Compound; System; Method; Remark; O 1s BE shift vs. mean O BE of the defect-free film [eV]
glassy InGaZnO4; O atom (neighbours Ga at 1.85 Å (which has 4 O), Zn at 1.94 Å (4 O), Ga at 1.95 Å (5 O)), pristine, quenched model 8; LAK ΔSCF on r2SCAN geometries; "not checked against measurements; a learned potential made the glass"; -0.45